We ran DFT (PBE) on monoclinic Ru<sub>2</sub>GeSi (No. 4) and found that its ΔH<sub>f</sub> is -0.43 eV atom⁻¹.